TPSS run on CdI2-type palladium ditelluride finished: electronic density of states near the Fermi level (within about 0.2 eV) = 0.483 states/eV per atom, Fermi velocity averaged over the Fermi surface = 6.453 10⁵ m/s
PBEsol run on Fe2Pd3 (No. 139) finished: electronic density of states near the Fermi level (within about 0.2 eV) = 0.999 states/eV per atom, spin polarization ratio near the Fermi energy = -73.54 %, largest on-site spin moment = 3.251 μ_B